Calculated properties

With r²SCAN, we obtain for the 48 In atoms in amorphous In-Ga-Zn oxide (In:Ga:Zn = 4:1:1) (defect-free, quenched sample 7) (remark: not checked against measurements; a learned potential made the glass) a standard deviation of the initial-state In 1s core-level shift across atoms of 0.28 eV, a most negative deviation of the initial-state indium 1s binding energy from its mean of -0.56 eV and a largest upward shift of the In 1s core-level binding energy from its site-averaged value (initial-state model) of 0.65 eV. With r²SCAN, we obtain for the 36 In atoms in amorphous In-Ga-Zn oxide (In:Ga:Zn = 3:2:1) (defect-free, quenched sample 6) (remark: not checked against measurements; a learned potential made the glass) a standard deviation of the initial-state In 1s core-level shift across atoms of 0.25 eV, a most negative deviation of the initial-state indium 1s binding energy from its mean of -0.62 eV and a largest upward shift of the In 1s core-level binding energy from its site-averaged value (initial-state model) of 0.59 eV.